First-principles data

HSE06 gives thallium manganese fluoride (Tl2MnF6) in P4/nmm, No. 129 a formation energy from the elements of -2.2 eV per atom.

r²SCAN+rVV10 predicts that Mg2MnPCl3 in P3m1, No. 156 has a formation energy from the elements of -1.6 eV per atom.

As measured, CaFe2O4 (Pnma) has a formation enthalpy of -2.1862 eV/atom (298 K). HSE06 gives CaFe2O4 (monocalcium ferrite) in Cmc21, No. 36 a formation energy from the elements of -2.1 eV per atom.

r²SCAN gives barium titanium nitride (BaTiN2) in I-42d, No. 122 a formation energy from the elements of -1.5 eV per atom.

r²SCAN predicts that calcium nickel aluminum hydride (CaNiAl2H2) in Pmmn, No. 59 (NM calculation) has a formation energy from the elements of -0.4 eV per atom.

optB86b-vdW gives GeAs4Te7 in P3m1, No. 156 a formation energy from the elements of 0.0 eV per atom.

r²SCANh gives CaSbO2I in Cmcm, No. 63 a formation energy from the elements of -2.0 eV per atom.

r²SCAN+rVV10 gives cesium lithium aluminum fluoride (Cs2LiAlF6) in Fm-3m, No. 225 a formation energy from the elements of -3.4 eV per atom.

r²SCAN gives lithium lanthanum cadmium arsenide (LiLaCdAs2) in P3m1, No. 156 a formation energy from the elements of -1.1 eV per atom.

r²SCANh gives ZnAlAsTe in Cm, No. 8 a formation energy from the elements of -0.6 eV per atom.

Measurements on LiOH(H2O) (C2/m) find a formation enthalpy of -188.77 kcal/mol, or -1.3643 eV/atom (single crystal, 298 K). r²SCAN+rVV10 predicts that LiOH·H2O in Ama2, No. 40 has a formation energy from the elements of -1.4 eV per atom.

GGA-PBE gives intermetallic Zr2VOs3 in P63/mmc, No. 194 a formation energy from the elements of -0.4 eV per atom.

GGA-PBE predicts that PrOsSi3 in I4mm has a formation energy from the elements of -0.6 eV per atom.

r²SCAN gives Eu2Pd4Pt2B in Imm2 a formation energy from the elements of -0.8 eV per atom.

r²SCAN predicts that gadolinium rhodium silicide (GdRh2Si) in R-3m, No. 166 has a formation energy from the elements of -1.0 eV per atom.

r²SCAN predicts that CaPt5Sb in R-3m has a formation energy from the elements of -0.6 eV per atom.

r²SCAN+rVV10 gives hexagonal indium zinc sulfide in P63mc, No. 186 a formation energy from the elements of -0.8 eV per atom.

GGA-PBE gives K2MnI6 in P21/c a formation energy from the elements of -0.8 eV per atom.

GGA-PBE gives potassium sodium oxide (KNaO) in C2/c, No. 15 a formation energy from the elements of -1.1 eV per atom.

HSEsol gives rubidium thallium chloride (RbTlCl2) in Fm-3m, No. 225 a formation energy from the elements of -1.5 eV per atom.

HSE06 predicts that potassium yttrium tantalum oxide (KYTa2O7) in I-4m2, No. 119 has a formation energy from the elements of -3.0 eV per atom.

r²SCAN gives Pd2HgIn in Pm-3m a formation energy from the elements of -0.4 eV per atom.

r²SCAN gives rubidium silver fluoride (Rb2Ag2F5) in P4/mmm, No. 123 a formation energy from the elements of -2.0 eV per atom.

r²SCAN predicts that intermetallic ScAu2Cd in Fm-3m, No. 225 has a formation energy from the elements of -0.6 eV per atom.